1. Ga₃Ir₂Sc₂Ge (Cm): r²SCAN interband imaginary permittivity ε″ at 3 eV 14, interband imaginary permittivity ε″ at 5 eV 9.8
2. BaAuAl6 (P4/mmm): r²SCAN interband imaginary permittivity ε″ at 3 eV 22, interband imaginary permittivity ε″ at 5 eV 4.4
3. BaRhZn4 (Pmma): r²SCAN interband imaginary permittivity ε″ at 0.5 eV 84, interband imaginary permittivity ε″ at 0.75 eV 47, interband imaginary permittivity ε″ at 1 eV 36, interband imaginary permittivity ε″ at 1.25 eV 28, interband imaginary permittivity ε″ at 1.5 eV 21, interband imaginary permittivity ε″ at 2 eV 12
4. pyrite-type PdS₂: r²SCAN interband imaginary permittivity ε″ at 0.5 eV 26, interband imaginary permittivity ε″ at 0.75 eV 24, interband imaginary permittivity ε″ at 1 eV 17, interband imaginary permittivity ε″ at 1.25 eV 8.4, interband imaginary permittivity ε″ at 1.5 eV 3.7, interband imaginary permittivity ε″ at 2 eV 3.8
5. AgRhSc₂ (Fm3̄m): r²SCAN interband imaginary permittivity ε″ at 0.5 eV 83, interband imaginary permittivity ε″ at 0.75 eV 30, interband imaginary permittivity ε″ at 1 eV 14, interband imaginary permittivity ε″ at 1.25 eV 11, interband imaginary permittivity ε″ at 1.5 eV 8.5, interband imaginary permittivity ε″ at 2 eV 9.2
6. SnAg₂Pd₆ (C2/m): r²SCAN interband imaginary permittivity ε″ at 3 eV 9.1, interband imaginary permittivity ε″ at 5 eV 5.3
7. SnPd₄La₂Sb₃ (P4̄m2): r²SCAN interband imaginary permittivity ε″ at 0.5 eV 51, interband imaginary permittivity ε″ at 0.75 eV 35, interband imaginary permittivity ε″ at 1 eV 20, interband imaginary permittivity ε″ at 1.25 eV 15, interband imaginary permittivity ε″ at 1.5 eV 16, interband imaginary permittivity ε″ at 2 eV 15
8. La6Mg23Ru (Fm-3m): r²SCAN interband imaginary permittivity ε″ at 0.5 eV 88, interband imaginary permittivity ε″ at 0.75 eV 74, interband imaginary permittivity ε″ at 1 eV 57, interband imaginary permittivity ε″ at 1.25 eV 40, interband imaginary permittivity ε″ at 1.5 eV 33, interband imaginary permittivity ε″ at 2 eV 21
9. Pd₇GeSb₂ (I4/mmm): r²SCAN interband imaginary permittivity ε″ at 0.5 eV 75, interband imaginary permittivity ε″ at 0.75 eV 82, interband imaginary permittivity ε″ at 1 eV 54, interband imaginary permittivity ε″ at 1.25 eV 40, interband imaginary permittivity ε″ at 1.5 eV 27, interband imaginary permittivity ε″ at 2 eV 19
10. UCo (I213): r²SCAN interband imaginary permittivity ε″ at 0.5 eV 87, interband imaginary permittivity ε″ at 0.75 eV 68, interband imaginary permittivity ε″ at 1 eV 59, interband imaginary permittivity ε″ at 1.25 eV 54, interband imaginary permittivity ε″ at 1.5 eV 51, interband imaginary permittivity ε″ at 2 eV 44
11. Fe2P-type Mn₂P (P6̄2m): r²SCAN interband imaginary permittivity ε″ at 0.5 eV 64, interband imaginary permittivity ε″ at 0.75 eV 50, interband imaginary permittivity ε″ at 1 eV 26, interband imaginary permittivity ε″ at 1.25 eV 28, interband imaginary permittivity ε″ at 1.5 eV 27, interband imaginary permittivity ε″ at 2 eV 20
12. CuRh₂V (P4/mmm): r²SCAN interband imaginary permittivity ε″ at 3 eV 22, interband imaginary permittivity ε″ at 5 eV 7.1